1. Ga3Ge2O10Pr3S3 (P-62c, no. 190): revPBE heat of formation -1.97 eV/atom
2. CuSiO3·H2O (R-3): B3LYP C33 172 GPa, C44 45.0 GPa, C66 42.1 GPa
3. Ga2S4Sr (Fddd, no. 70): r²SCAN+D3 (remark: of the electrons alone, at long wavelengths) refractive index 2.21, double refraction 0.217
4. phenakite-type BeF4Li2: PBEsol cell parameter a 13.348 angstrom, unit-cell parameter c 8.921 angstrom [measured: a = 13.19, c = 8.87 Å (H1_3 type)]
5. hexagonal close-packed Mg: PET-OMAD, Reuss's bound at 300 K, on a structure that the potential relaxed and DFT didn't incompressibility 32 GPa [measured: bulk modulus 36 GPa (polycrystal, 293 K)]
6. BaS5Sn2 (Pccn, no. 56): HSE06+D3 theoretical band-gap energy 2.63 eV [measured: BaS5Sn2 (orthorhombic): band gap 2.35 eV (single crystal, approximate value)]
7. Heusler Co2MnSi (Fm-3m, no. 225): r2SCAN spin moment per Co atom 1.08 Bohr magnetons, spin moment per Mn atom 3.08 Bohr magnetons [measured: ordered moment 0.75 μB (Heusler, for Co), ordered moment 3.6 μB (L21, for Mn)]
8. rutile SnO2 (P42/mnm): revPBE (remark: of the electrons alone, at long wavelengths) refractive index 2.22, double refraction 0.0574 [measured: refractive index 1.997 (at 589 nm), size of the birefringence 0.097 (cassiterite (rutile), at 589 nm)]